First-principles data

We ran r²SCAN+rVV10 on a top Al atom (originally bonded to 3 F and 3 O) carrying 2 acac (the surface has 2 F fewer) on fluorinated α-Al2O3(0001), with 10.2 F per nm² (in a rebuilt form of the surface, 1.37 nm² cell) (remark: crowded by its periodic images; the starting site has a lower form; the surface has many rebuilt forms, and lower ones may exist) and found that its Bader net atomic charge (NAC) of Al is 2.61 e, its net Bader charge of all ligands is -1.71 e, its outward shift of the Al atom is -0.12 Å, its length of the shortest bond between Al and a surface atom is 1.76 Å and its CN of Al to the surface (remaining bonds, excluding ligands) is 4.

When the added Al atom (originally bonded to 5 F) carrying 3 C2H5 (the surface has 3 F fewer) on α-AlF₃(011̄2) carrying one AlF₃ adspecies (1.92 nm² supercell) is calculated with r²SCAN+rVV10 (remark: a state may be metastable), the Bader net atomic charge (NAC) of Al is 2.40 e, the net Bader charge of all ligands is -2.22 e, the outward shift of the Al atom is 1.01 Å, the length of the shortest bond between Al and a surface atom is 1.83 Å and the CN of Al to the surface (remaining bonds, excluding ligands) is 1.